Simulation summary

Compound  Case  Theory  Remark  Result
anatase TiO2 co-doped with 1 In and 1 V on Ti sites per 16 formula units  lowest arrangement found, stress-free, space group P1, the ideal anatase cell's axes a ≤ b, single domain at 0 K and fixed strain  r²SCAN+rVV10 with PBEsol's Born charges and ε∞  this method missed its lab check; the cell is polar, so this may be a frozen ferroelectric's response  effective k value along a over ±1 MV/cm 67.5; induced polarization along the a axis at 1 MV/cm for the stiffer field polarity 5.83 μC cm⁻²; stored energy density ∫E dP from 0 to 1 MV/cm along a, in the stiffer sense 2.58 J/cm³; field-induced polarization along a at 1 MV/cm (softer sense) 5.95 μC cm⁻²; energy-storage density W at E = 1 MV/cm (E ∥ a, softer sense) 2.67 J/cm³
anatase TiO2 co-doped with 1 In substituting for Ti and 1 interstitial H per 16 formula units  lowest arrangement found, stress-free, space group Pm, the ideal anatase cell's axes a ≤ b, single domain at 0 K and fixed strain  r²SCAN+rVV10 with PBEsol's Born charges and ε∞  this method missed its lab check; the cell is polar, so this may be a frozen ferroelectric's response  effective k value along a over ±1 MV/cm 70.9; induced polarization along the a axis at 1 MV/cm for the stiffer field polarity 5.64 μC cm⁻²; stored energy density ∫E dP from 0 to 1 MV/cm along a, in the stiffer sense 2.57 J/cm³; field-induced polarization along a at 1 MV/cm (softer sense) 6.75 μC cm⁻²; energy-storage density W at E = 1 MV/cm (E ∥ a, softer sense) 2.87 J/cm³
perovskite KTaO3 with 1 Ta replaced by Nb in a supercell of 8 formula units  stress-free, space group R3m, pseudocubic axes a ≤ b ≤ c, single domain at 0 K and fixed strain  r²SCAN+rVV10 with PBEsol's Born charges and ε∞  this method missed its lab check; functionals disagree on whether it's polar; the soft mode is very sensitive to the pseudopotentials; seems to include a switch that may be irreversible; the cell is polar, so this may be a frozen ferroelectric's response  dielectric constant along c between fields of ±1 MV/cm 166; field-induced polarization at 1 MV/cm along c (stiffer field polarity) 10.68 μC cm⁻²; electrostatic energy density stored under a c-axis field of 1 MV/cm in the stiffer sense 4.24 J/cm³; induced polarization at 1 MV/cm in the softer direction along the c axis 18.57 μC cm⁻²; energy stored per unit volume at 1 MV/cm with the field along c in the more easily polarised sense 3.96 J/cm³
CaTiO3 in the perovskite structure with 4 Na and 4 Nb substituting for Ca and Ti, respectively, per 8 f.u.  one quasi-random cell, stress-free, space group P1, pseudocubic axes a ≤ b ≤ c, single domain at 0 K and fixed strain  DFT (LDA)  the same calculation in r2SCAN+rVV10 missed its lab check; the perovskite cell's tilts and polarity may come from its cation order; the cell is polar, so this may be a frozen ferroelectric's response; r2SCAN+rVV10 overestimates undoped CaTiO3's permittivity  effective k value along a over ±1 MV/cm 146; induced polarization along the a axis at 1 MV/cm for the stiffer field polarity 10.77 μC cm⁻²; stored energy density ∫E dP from 0 to 1 MV/cm along a, in the stiffer sense 4.94 J/cm³; field-induced polarization along a at 1 MV/cm (softer sense) 14.94 μC cm⁻²; energy-storage density W at E = 1 MV/cm (E ∥ a, softer sense) 7.09 J/cm³
rock-salt CaO supercell with 2 of its 16 Ca atoms replaced by Ba  one quasi-random cell, stress-free, space group Fmmm, pseudocubic axes a ≤ b ≤ c, single domain at 0 K and fixed strain  DFT-PBEsol  not checked against measurements  dielectric constant along c between fields of ±1 MV/cm 28.4; ΔPc at 1 MV/cm 2.42 μC cm⁻²; energy stored per unit volume in a 1 MV/cm field parallel to c 1.21 J/cm³
perovskite SrZrO3 with 2 K for Sr and 1 O vacancy in 8 formula units  lowest arrangement found, stress-free, space group Pm, pseudocubic axes a ≤ b ≤ c, single domain at 0 K and fixed strain  r²SCAN+rVV10 with PBEsol's Born charges and ε∞  not checked against measurements; the cell is polar, so this may be a frozen ferroelectric's response  effective k value along a over ±1 MV/cm 34.0; induced polarization along the a axis at 1 MV/cm for the stiffer field polarity 2.86 μC cm⁻²; stored energy density ∫E dP from 0 to 1 MV/cm along a, in the stiffer sense 1.41 J/cm³; field-induced polarization along a at 1 MV/cm (softer sense) 2.99 μC cm⁻²; energy-storage density W at E = 1 MV/cm (E ∥ a, softer sense) 1.51 J/cm³
rutile (101) TiO2/ZrO2 SL  3 and 1 cation planes in turn, stress-free, space group P21/c, the ideal rutile cell's axes, single domain at 0 K and fixed strain  r²SCAN+rVV10 with PBEsol's Born charges and ε∞  this method missed its lab check; the rutile cell can't hold a distortion that may lower it; undoped rutile TiO2 comes out much too soft  secant permittivity along the layer normal between ±1 MV/cm 126; electric-field-induced polarisation along the stacking direction at 1 MV/cm 11.06 μC cm⁻²; energy storage density at 1 MV/cm perpendicular to the layers 5.41 J/cm³
rutile TiO2 codoped with 4 Zn_Ti and 8 Ta_Ti per 12 f.u.  lowest arrangement found, stress-free, space group P42/mnm, the ideal rutile cell's axes a ≤ b, single domain at 0 K and fixed strain  r²SCAN+rVV10 with PBEsol's Born charges and ε∞  this method missed its lab check; undoped rutile TiO2 comes out much too soft  dielectric constant along b between fields of ±1 MV/cm 36.7; b-axis polarisation at 1 MV/cm relative to zero field 3.16 μC cm⁻²; stored energy density at 1 MV/cm along the b axis 1.53 J/cm³
a (001) superlattice of perovskite BaTiO3 and BaSnO3  2 and 2 cation planes in turn, stress-free, space group Amm2, pseudocubic axes a ≤ b, single domain at 0 K and fixed strain  DFT-PBEsol  the same calculation in r2SCAN+rVV10 missed its lab check; its symmetry isn't settled  secant permittivity along the layer normal between ±1 MV/cm 32.3; electric-field-induced polarisation along the stacking direction at 1 MV/cm 2.78 μC cm⁻²; energy storage density at 1 MV/cm perpendicular to the layers 1.39 J/cm³
anatase TiO2 co-doped with 1 Y substituting for Ti and 1 interstitial Li per 16 formula units  lowest arrangement found, stress-free, space group P1, the ideal anatase cell's axes a ≤ b, single domain at 0 K and fixed strain  r²SCAN+rVV10 with PBEsol's Born charges and ε∞  this method missed its lab check; seems to include a switch that may be irreversible; the cell is polar, so this may be a frozen ferroelectric's response  dielectric constant along b between fields of ±1 MV/cm 93.7; polarization change ΔP along b under a field of 1 MV/cm applied in the stiffer sense 5.26 μC cm⁻²; dielectric energy density at 1 MV/cm applied in the less easily polarised sense of the b axis 2.59 J/cm³; ΔPb from 0 to 1 MV/cm (E ∥ b, softer sense) 11.15 μC cm⁻²; stored energy density at 1 MV/cm along the b axis for the softer field polarity 2.75 J/cm³
a (110) superlattice of perovskite SrTiO3 and SrHfO3  3 and 1 cation planes in turn, stress-free, space group P21, pseudocubic axes a ≤ b, single domain at 0 K and fixed strain  r²SCAN+rVV10 with PBEsol's Born charges and ε∞  this method missed its lab check; the cell is polar, so this may be a frozen ferroelectric's response; omits the quantum motion that keeps real SrTiO3 non-polar  secant permittivity along the layer normal between ±1 MV/cm 78.0; electric-field-induced polarisation along the stacking direction at 1 MV/cm 6.82 μC cm⁻²; energy storage density at 1 MV/cm perpendicular to the layers 3.43 J/cm³
perovskite (CaTiO3)_8 cell with La occupying 1 and Na occupying 1 of the Ca positions  lowest arrangement found, stress-free, space group Pm, pseudocubic axes a ≤ b ≤ c, single domain at 0 K and fixed strain  r²SCAN+rVV10 with PBEsol's Born charges and ε∞  this method missed its lab check; the perovskite cell's tilts and polarity may come from its cation order; the cell is polar, so this may be a frozen ferroelectric's response; r2SCAN+rVV10 overestimates undoped CaTiO3's permittivity  effective k value along a over ±1 MV/cm 160; Pa(1 MV/cm) − Pa(0) 14.12 μC cm⁻²; energy stored per unit volume at 1 MV/cm in the a direction 5.44 J/cm³
anatase TiO2 co-doped with 1 In and 1 Sb on Ti sites per 16 formula units  lowest arrangement found, stress-free, space group P1, the ideal anatase cell's axes a ≤ b, single domain at 0 K and fixed strain  r²SCAN+rVV10 with PBEsol's Born charges and ε∞  this method missed its lab check; functionals disagree on whether it's polar; the cell is polar, so this may be a frozen ferroelectric's response  effective k value along a over ±1 MV/cm 73.3; induced polarization along the a axis at 1 MV/cm for the stiffer field polarity 4.93 μC cm⁻²; stored energy density ∫E dP from 0 to 1 MV/cm along a, in the stiffer sense 2.31 J/cm³; field-induced polarization along a at 1 MV/cm (softer sense) 7.87 μC cm⁻²; energy-storage density W at E = 1 MV/cm (E ∥ a, softer sense) 2.50 J/cm³
Sr4Ti3O10 in the Ruddlesden-Popper structure  (001) film clamped to the lattice of LaNiO3, space group Cmce, the ideal Ruddlesden-Popper cell's axes a ≤ b, single domain at 0 K and fixed strain  DFT-PBEsol  the same calculation in r2SCAN+rVV10 missed its lab check; the Ruddlesden-Popper cell can't hold tilts that may lower it  effective dielectric constant perpendicular to the film plane over a ±1 MV/cm field range 57.2; out-of-plane induced polarization at 1 MV/cm 4.97 μC cm⁻²; out-of-plane Wst at 1 MV/cm 2.46 J/cm³
TiO2:P (anatase, 4 P in place of Ti plus 1 vacant Ti site per 12 f.u.)  lowest arrangement found, stress-free, space group P1, the ideal anatase cell's axes a ≤ b, single domain at 0 K and fixed strain  DFT-PBEsol  the same calculation in r2SCAN+rVV10 missed its lab check; the anatase cell is partly reconstructed  dielectric constant along b between fields of ±1 MV/cm 29.0; polarization change ΔP along b under a field of 1 MV/cm applied in the stiffer sense 2.32 μC cm⁻²; dielectric energy density at 1 MV/cm applied in the less easily polarised sense of the b axis 1.13 J/cm³; ΔPb from 0 to 1 MV/cm (E ∥ b, softer sense) 2.64 μC cm⁻²; stored energy density at 1 MV/cm along the b axis for the softer field polarity 1.35 J/cm³